Within PBEsol on HSE06 geometries, a Rh_Si center in Si (charge 0, spin 1/2, about C3v symmetry, nucleus: Si with 4 Si at 2.35 to 2.36 Å, 5.88 Å from the atom with the most spin, mean of 3 alike) (remark: sensitive to the k-mesh) is found to have a spin density integrated over the atom's Voronoi cell of 0.011 electrons.

A surface Ni atom (bonded to 4 Si, and to As of the adsorbate; 0.1 Å above the adsorbate-free surface's top heavy atom) beside reacted AsH3 (split into AsH (on Ni and Si) and 2 × H (on Si)) on bare NiSi(010), in the setting Pnma, whose b is the shortest axis (coverage 0.89 per nm²) was studied in RPBE ΔSCF on r2SCAN+rVV10 geometries (remark: its lab check passed, but had no case like this; the thin slab distorts; the surface is metastable, as it has a lower form; other products may be lower), where its ΔEB(Ni 2p3/2) relative to the substrate line equals -0.63 eV.